Calculated properties

r²SCAN+rVV10 gives Ti10ON (P-1) a density of states within about 0.4 eV of the Fermi level of 0.759 states/eV per atom and an energy of mixing from Ti5O and Ti5N in the C2/c structure of -2.931 meV/atom.
DFT (PBEsol) gives HfPb5O8 (P1) (intermediate defect pair) (remark: doubtful: the cells may differ in a second way, such as a distortion that only some of them made, so their differences needn't come from the stated change) a calculated widest gap near the Fermi level of 1.216 eV and a calculated gap between filled and empty levels of 1.216 eV.
DFT (PBEsol) gives a Sn_Sb center in Al4As3Sb (I-42m) (1-in-4 replacement) a substitution energy of 1.29 eV.
r²SCAN+D3(BJ) gives a two-dimensional (2D) nanosheet of HfTa2Se6 (C2/m) (2 ML) a work function of 4.98 eV.
PBEsol+SOC gives Ba3Ti2MnO9 (P-3m1) a net moment of 0.20 μB/atom.
DFT (r2SCAN) gives a neutral Sr vacancy in SrIrIn6 (Pmma) (32-atom cell, from the pure elements) a defect formation energy of 2.18 eV.
DFT (PBEsol) predicts that Mg3Pd2Ag3(10-10) surface (P-62m) (6.3 Å thin film) has a surface energy of 1.34 J/m2.
DFT (PBEsol) predicts that SrMg5In6(010) surface (Cmmm) (14.2 Å thin film) has a work function of 3.83 eV.